{"formula": "inward diffusion of S at the Si-terminated tetragonal MoSi2(112) surface", "case": "1.2 S atoms/nm², from its most stable site up to 2.15 Å deep to that 2.15 to 4.3 Å deep", "xc": "RPBE on rescaled rev-vdW-DF2 geometries", "remark": "not checked against measurements; metastable, as a structure with a displaced host atom lies over 1 eV lower; the saddle leads to a state with a displaced host atom; not the effective barrier, as the route passes a lower minimum that would trap the atom", "E_TS − E_IS without zero-point energy [eV]": 2.31}